Calculated properties

Crystal  Space group  Functional  E_f [eV/atom]
Sr4SeTe3  Cmmm  HSE06  -2.02